Calculated properties

| crystal | symmetry | system | theory | result |
|---|---|---|---|---|
| rhombohedral Ti$_{30}$PaC$_{31}$ | R$\bar{3}$, No. 148 | - | r2SCAN meta-GGA | shear modulus 182 GPa; Young's modulus 442 GPa |
| tetragonal Ba$_{2}$Na$_{2}$RbH$_{4}$Br$_{2}$F | I4/mmm, No. 139 | - | r2SCAN meta-GGA | net magnetic moment 0.00 μB per atom |
| orthorhombic Al$_{39}$Ti$_{19}$Zr$_{2}$ | Pmm2, No. 25 | (010) surface | r2SCAN meta-GGA | surface energy 1.91 J/m² |
| orthorhombic CdSrBaTe$_{3}$ | Pnma, No. 62 | - | the study of doping limits (r2SCAN+rVV10, against HSE06's band edges) | p-type doping limit above the valence-band top -0.23 eV; n-type doping limit below the conduction-band bottom 0.58 eV |
| Sn12Ge12O47S | Amm2 | - | B3LYP | volume 11.1 Å³ per atom |
| orthorhombic germanium monosulfide | Pnma, No. 62 | - | DD-r2SCANH with spin-orbit coupling | excess of the least direct gap over the band gap by DD-r2SCANH 0.53 eV |
| rhombohedral Rh$_{3}$Y | R$\bar{3}$m, No. 166 | (0001) surface, slab: large | BEEF-vdW, on RPBE's structures | adsorption energy of H by BEEF-vdW -0.59 eV; adsorption energy of CH3 by BEEF-vdW 0.01 eV; adsorption energy of H less that of CH3 by BEEF-vdW -0.60 eV |
| Ba2MgCl6 | P-3 | - | r2SCAN+rVV10 | net magnetic moment 0.00 μB per atom |
| hexagonal SnCdRhLi | P6$_{3}$mc, No. 186 | - | r2SCAN+rVV10 | shear modulus 35 GPa; Young's modulus 93 GPa |
| rhombohedral Ti$_{9}$Sc$_{4}$C$_{11}$ | R$\bar{3}$m, No. 166 | - | r2SCAN meta-GGA | density 4.35 g/cm³; energy above competing phases 27 meV/atom; cohesive energy 6.77 eV/atom; states at Fermi level 0.25 per eV per atom |
| trigonal barium aluminosilicate (BaAl$_{2}$Si$_{2}$O$_{8}$) | P$\bar{3}$, No. 147 | - | r2SCAN meta-GGA | net magnetic moment 0.00 μB per atom |
| tetragonal Ba$_{2}$AsF | I$\bar{4}$2d, No. 122 | - | HSE06+D3 | calculated least direct gap 1.39 eV; calculated band gap with spin-orbit coupling 1.29 eV; density 5.22 g/cm³; energy above competing phases 207 meV/atom |